Calculated properties

Cd3BeS4 (space group No. 121), (100) facet, 14.0 Å slab | DFT-HSE06 | electron affinity χ 5.1 eV
Mg2Hf2Pt3 (space group R-3m), (10-11) surface, 11.7 Å film | rev-vdW-DF2 | WF 3.5 eV
3R-copper aluminum oxide, substitutional tungsten on the aluminum site, 1 out of 13 | DFT-r2SCAN | substitution energy 6.2 eV
InZnAuSc (space group No. 216) | DFT-HSE06 | density of states N(E) averaged over approximately E_F ± 0.4 eV 0.279 states/eV per atom
cubic magnesium germanide, (110) facet, 9.0 Å slab | rSCAN | computed direct band gap 0.537 eV; vs expt.: bulk Mg2Ge (fluorite, Fm-3m): smallest direct gap = 1.6 eV (Γ15 to Γ1 transition, from optical spectra)
Pt14MnNb (space group No. 123), neutral platinum vacancy (site 5 of 5), 32-atom simulation cell, with respect to the elemental phases | r2SCAN+rVV10 (remark: doubtful: it includes the strain energy of another functional's geometry) | energy of formation 1.6 eV
gallium monochloride (space group No. 12) | DFT (LDA) | electron effective mass 0.52 mₑ
Ni2VTa5 (space group No. 115) | HSE12s | computed energy band gap 0.0 eV
HfBaP2 (space group No. 12) | rev-vdW-DF2 | computed energy band gap 0.0 eV
SnNbS2Se2 (space group No. 12), atomically thin sheet, 2 layers thick | HSE06+D3(BJ) | computed energy band gap 0.0 eV
La2Pt3InGa4 (space group P-4m2), neutral In-on-La antisite, 30-atom cell, from the pure elements | DFT-HSE06 (remark: doubtful: it includes the strain energy of another functional's geometry) | energy of formation 3.5 eV
Nb24Te7Br (space group No. 65), dopants far apart | MACE-MPA-0 (machine-learned potential) | pair interaction energy (negative = attractive) 0.036 eV